DFT results

ordered Sc₀.₂₅Al₀.₇₅N [P4̄3m, cubic] was studied in optB86b-vdW, where its bulk modulus B equals 181 GPa.

Within HISS, the (100) surface of Cs2SbOF5 [I4mm] (6.3 Å film) is found to have an ionization energy of 7.81 eV.

Within HISS, a Se substitutional on O (site 3 of 3) in Ta₂O₅ [Cmmm, orthorhombic] (doped with 2% selenium) is found to have a calculated widest band gap in the vicinity of the Fermi level of 2.858 eV and a calculated gap between the highest occupied and lowest unoccupied levels of 2.858 eV. When Ta2O5 (phase not stated) is measured, the band gap is 4.0 eV (n-type).

Within LDA, Na₃H₂I [Immm, orthorhombic] is found to have an electron band mass of 0.46 mₑ.

LiCa4Sc3 [Cmmm] was studied in r²SCAN, where its aggregate shear-wave velocity V_S equals 1.985 km s⁻¹ and its Debye characteristic temperature from elastic data equals 209.5 K.

Within r2SCAN+rVV10, the MnCs₂Br₆(1 1 1) surface [Fm3̄m, cubic] (12.2-Å-thick slab) is found to have a conduction band minimum below the vacuum level of 5.43 eV.

the TlCNS(0 1 0) surface [Pbcm, orthorhombic] (13.3-Å-thick slab) was studied in PBEsol, where its ionization energy equals 5.61 eV.

The (11-20) surface of SnSi3C2Ge2 [P3m1] (3.6 Å film) was studied in r²SCAN, where its ionization energy equals 5.13 eV.

Within SevenNet-l3i5 (machine-learned potential), Mn8GaGe3 [Amm2] (remark: doubtful: it relaxed to a cell whose proportions differ from the given one's by over 8%) is found to have an aggregate shear-wave velocity V_S of 2.753 km s⁻¹ and a Debye characteristic temperature from elastic data of 391.0 K.

Within LDA+U, a 2D slab of MnS₂O₆F₂ [P3̄, trigonal] (1L) is found to have an ionization energy of 7.08 eV.

the CoTa₈(1 1 0) surface [I4/mmm, tetragonal] (13.5-Å-thick slab) was studied in optB88-vdW (remark: doubtful: it includes the strain energy of another functional's geometry), where its γ_surf equals 2.73 J/m².

the In₃CuAg₄(112̄0) surface [P3m1, trigonal] (6.1-Å-thick slab) was studied in SevenNet-0 (machine-learned potential), where its γ_surf equals 0.45 J/m².